formula  space group  case  functional  binding energy (positive if they attract) (Fermi level at the host's own trapped hole's level) [eV]  binding energy (positive if they attract) (Fermi level at mid-gap) [eV]  binding energy (positive if they attract) (Fermi level at the conduction band's bottom) [eV]  binding energy (positive if they attract) (between neutral defects) [eV]
monoclinic HfO2  P21/c  Ti on Hf's site next to interstitial O  hybrid DFT (HSE06)  0.25  0.28  -0.30  0.05